With HSE06 at r²SCAN's lattice, we obtain for a pair made of aluminum substituting for germanium and phosphorus substituting for germanium (Al(Ge)–P(Ge)) in quartz-type germanium(IV) oxide (charge 0, C1 symmetry) a mean P–O distance (defect P to 4 O neighbours) of 1.536 Å and a mean Al–O distance (defect Al to 3 O neighbours) of 1.728 Å.